One Ne atom in Y2Si2O7 in the amorphous state (at one cell's bottleneck, in a ring of 3 Y, 2 Si and 5 O atoms, centred 1.42 Å from the nearest atom of the undisturbed glass, closest contact Ne to O 2.32 Å, at the transition state) was studied in r2SCAN+rVV10 (remark: a learned potential made the glass; bonds of the glass change), where its harmonic vibrational frequency of the guest's highest mode with the glass atoms frozen equals 380 cm⁻¹ and its 2nd highest harmonic frequency of the guest (host atoms fixed) equals 220 cm⁻¹.

One N2 molecule in TiSi2O6 in the amorphous state (energetically preferred site in one glass model, centered 3.01 Å from the nearest atom of the unperturbed network, closest approach N–O at 2.95 Å, guest at rest) was studied in r2SCAN+rVV10 (remark: a learned potential made the glass), where its harmonic vibrational frequency of the guest's highest mode with the glass atoms frozen equals 2490 cm⁻¹, its 2nd highest harmonic frequency of the guest (host atoms fixed) equals 130 cm⁻¹, its rigid-host harmonic frequency ω of guest mode 3 (in descending order of frequency) equals 110 cm⁻¹, its harmonic wavenumber ν̃ of the 4th highest guest mode in a rigid glass matrix equals 100 cm⁻¹, its harmonic wavenumber ν̃ of the 5th highest guest mode in a rigid glass matrix equals 70 cm⁻¹ and its harmonic wavenumber ν̃ of the 6th highest guest mode in a rigid glass matrix equals 40 cm⁻¹.

Within r2SCAN+rVV10, one CO2 molecule in BSG oxide with a 4:15 B-to-Si atomic ratio (simulation cell Si30B8O72) (energetically preferred site in one glass model, centered 2.8 Å from the nearest atom of the unperturbed network, closest approach C–O at 2.84 Å, guest at rest) (remark: the glass is a bond-switching model) is found to have a harmonic wavenumber ν̃ of the 7th highest guest mode in a rigid glass matrix of 80 cm⁻¹, a harmonic wavenumber ν̃ of the 8th highest guest mode in a rigid glass matrix of 80 cm⁻¹ and a harmonic wavenumber ν̃ of the 9th highest guest mode in a rigid glass matrix of 70 cm⁻¹.

One He atom in Hf2Si2O5N2 in the amorphous state (energetically preferred site in one glass model, centered 2.6 Å from the nearest atom of the unperturbed network, closest approach He–O at 2.64 Å, guest at rest) was studied in r2SCAN+rVV10 (remark: a learned potential made the glass), where its harmonic vibrational frequency of the guest's highest mode with the glass atoms frozen equals 280 cm⁻¹, its 2nd highest harmonic frequency of the guest (host atoms fixed) equals 140 cm⁻¹ and its rigid-host harmonic frequency ω of guest mode 3 (in descending order of frequency) equals 100 cm⁻¹.

Within r2SCAN+rVV10, one H2O molecule in Nb2O5 in the amorphous state (at the transition state in the bottleneck of one simulation cell, centered 1.93 Å from the nearest atom of the unperturbed glass, shortest contact H···O 1.69 Å) (remark: a learned potential made the glass; for the intact gas, which may also react with the glass) is found to have a harmonic wavenumber ν̃ of the 7th highest guest mode in a rigid glass matrix of 380 cm⁻¹ and a harmonic wavenumber ν̃ of the 8th highest guest mode in a rigid glass matrix of 200 cm⁻¹.

One N2 molecule in amorphous TiO2 (at one cell's lowest site, centred 2.07 Å from the nearest atom of the undisturbed glass, closest contact N to Ti 2.43 Å, at rest) was studied in r2SCAN+rVV10 (remark: a learned potential made the glass), where its harmonic vibrational frequency of the guest's highest mode with the glass atoms frozen equals 2470 cm⁻¹, its 2nd highest harmonic frequency of the guest (host atoms fixed) equals 330 cm⁻¹, its rigid-host harmonic frequency ω of guest mode 3 (in descending order of frequency) equals 260 cm⁻¹, its harmonic wavenumber ν̃ of the 4th highest guest mode in a rigid glass matrix equals 250 cm⁻¹, its harmonic wavenumber ν̃ of the 5th highest guest mode in a rigid glass matrix equals 200 cm⁻¹ and its harmonic wavenumber ν̃ of the 6th highest guest mode in a rigid glass matrix equals 160 cm⁻¹.

One CH4 molecule in hydrogenated amorphous silicon carbonitride (SiCN:H) with 21% H (modelled as Si46N32C26H28) (at one cell's bottleneck, in a ring of 9 Si, 4 C and 5 N atoms, centred 1.18 Å from the nearest atom of the undisturbed glass, closest contact H to H 1.65 Å, at the transition state) was studied in r2SCAN+rVV10 (remark: the glass is a bond-switching model; for the intact gas, which may also react with the glass), where its harmonic vibrational frequency of the guest's highest mode with the glass atoms frozen equals 3300 cm⁻¹, its 2nd highest harmonic frequency of the guest (host atoms fixed) equals 3250 cm⁻¹, its rigid-host harmonic frequency ω of guest mode 3 (in descending order of frequency) equals 3150 cm⁻¹, its harmonic wavenumber ν̃ of the 4th highest guest mode in a rigid glass matrix equals 3040 cm⁻¹, its harmonic wavenumber ν̃ of the 5th highest guest mode in a rigid glass matrix equals 1560 cm⁻¹ and its harmonic wavenumber ν̃ of the 6th highest guest mode in a rigid glass matrix equals 1540 cm⁻¹.

Within r2SCAN+rVV10, one H2 molecule in La2Si2O7 in the amorphous state (at one cell's bottleneck, in a ring of 2 La, 3 Si and 5 O atoms, centred 1.76 Å from the nearest atom of the undisturbed glass, closest contact H to O 1.96 Å, at the transition state) (remark: a learned potential made the glass; a structure isn't fully relaxed; the top is approximate, as no saddle converged) is found to have a harmonic vibrational frequency of the guest's highest mode with the glass atoms frozen of 4410 cm⁻¹, a 2nd highest harmonic frequency of the guest (host atoms fixed) of 930 cm⁻¹, a rigid-host harmonic frequency ω of guest mode 3 (in descending order of frequency) of 650 cm⁻¹, a harmonic wavenumber ν̃ of the 4th highest guest mode in a rigid glass matrix of 540 cm⁻¹ and a harmonic wavenumber ν̃ of the 5th highest guest mode in a rigid glass matrix of 440 cm⁻¹.

Within r2SCAN+rVV10, one Kr atom in MgSiO3 in the amorphous state (at one cell's bottleneck, in a ring of 3 Mg, 2 Si and 5 O atoms, centred 1.49 Å from the nearest atom of the undisturbed glass, closest contact Kr to O 2.55 Å, at the transition state) (remark: a learned potential made the glass; bonds of the glass change; one of the path's saddles is unconfirmed, so the barrier may be too low; a lower path may be missing) is found to have a harmonic vibrational frequency of the guest's highest mode with the glass atoms frozen of 250 cm⁻¹ and a 2nd highest harmonic frequency of the guest (host atoms fixed) of 170 cm⁻¹.

One CH4 molecule in GeS2 in the amorphous state (energetically preferred site in one glass model, centered 3.81 Å from the nearest atom of the unperturbed network, closest approach H–S at 3.12 Å, guest at rest) was studied in r2SCAN+rVV10 (remark: a learned potential made the glass), where its harmonic wavenumber ν̃ of the 7th highest guest mode in a rigid glass matrix equals 1310 cm⁻¹, its harmonic wavenumber ν̃ of the 8th highest guest mode in a rigid glass matrix equals 1310 cm⁻¹, its harmonic wavenumber ν̃ of the 9th highest guest mode in a rigid glass matrix equals 1300 cm⁻¹, its harmonic wavenumber ν̃ of the 10th highest guest mode in a rigid glass matrix equals 130 cm⁻¹, its harmonic wavenumber ν̃ of the 11th highest guest mode in a rigid glass matrix equals 130 cm⁻¹ and its harmonic wavenumber ν̃ of the 12th highest guest mode in a rigid glass matrix equals 80 cm⁻¹.

One Kr atom in a-Si:H with 10 at.% H (H12Si108 model) (at one cell's bottleneck, in a ring of 8 Si atoms, centred 1.65 Å from the nearest atom of the undisturbed glass, closest contact Kr to H 2.54 Å, at the transition state) was studied in r2SCAN+rVV10 (remark: a learned potential made the glass; bonds of the glass change; a lower path may be missing), where its harmonic vibrational frequency of the guest's highest mode with the glass atoms frozen equals 210 cm⁻¹ and its 2nd highest harmonic frequency of the guest (host atoms fixed) equals 150 cm⁻¹.